formula & symmetry & system & theory & remark & effective defect formation energy in the stoichiometric compound at low temperature [eV] \\
\hline
TiSi & No. 62 & one extra Ti atom, kick-out configuration on an Si site & r2SCAN + dilute-defect thermodynamics & not checked against measurements; it's magnetic in only some functionals & 6.00 \\